Computed values

r2SCAN+rVV10 predicts that a (100) slab of Ge5Te7 [C2/m] (remark: perhaps lowered by a distortion) has a surface energy γ of 0.2 J/m2.
r2SCAN predicts that a (010) slab of Tb2Ir2Pb [C2/c] has a surface energy γ of 1.1 J/m2.